Simulation summary

Formula & Space group & Case & Functional & Result \\
\hline
h-zirconium ruthenium phosphide & P$\bar{6}$2m & H interstitial ($\mathrm{H_{i}}$) & r²SCAN & H–host binding energy for a single guest atom -0.46 eV; volume change on inserting one H atom 3.8 Å^3; change in total magnetic moment of the cell on adding one H atom 0.00 μB \\
Zn$_4$SeS$_3$ & P$\bar{4}$3m & Zn-site Li ($\mathrm{Li_{Zn}}$) & r²SCAN+rVV10, against HSE06's band edges & acceptor charge transition level referenced to the VBM 0.43 eV; depth of the deepest CTL from the closest band edge 0.43 eV \\
CoSbS$_3$ & Pnma & - & r²SCAN & modulus of rigidity (G) 35 GPa; elastic modulus 84 GPa \\
MgCo3B2 & P6/mmm & (20-21) surface, no spin & r²SCAN & surface energy γ 2.53 J/m² \\
Ni$_{18}$SiSb$_{17}$ & P$\bar{6}$2m & - & r²SCAN & net magnetization 0.00 μB/atom \\
PbY$_2$ThTe$_6$ & C2/m & - & r²SCAN+rVV10 & modulus of rigidity (G) 15 GPa; elastic modulus 39 GPa \\
SnGe3Te4 & R3m & (10-14) surface & r²SCAN & surface energy γ 0.20 J/m² \\
arsenic dioxide & Pnma & - & QSGW with the vertex & QP energy gap at the vertex-corrected QSGW level 7.36 eV; E$_g$^dir (QSGW + vertex) 7.54 eV \\